Q: What does r2SCAN give for YAu6Zn6 (space group P6/mmm, hexagonal)?
A: The average Bader charge of Y is 1.86 e, the average Bader charge of Au is -0.72 e and the average Bader charge of Zn is 0.41 e.

Q: What does r2SCAN+U give for Na3Mn2PuO6 (space group C2/m, monoclinic)?
A: The closest Pu–O contact distance is 2.15 Å, the closest Mn–O contact distance is 2.22 Å and the closest Na–O contact distance is 2.40 Å.

Q: What does r2SCAN give for SrLaIn (space group Pnma, orthorhombic)?
A: The reflectivity at 450 nm is 50 %, the reflectivity at 550 nm is 55 %, the reflectivity at 633 nm is 57 % and the reflectivity at 650 nm is 57 %.

Q: What does HSE06 give for Cs5IrO6 (space group C2/m, monoclinic)?
A: The theoretical bandgap is 0.94 eV.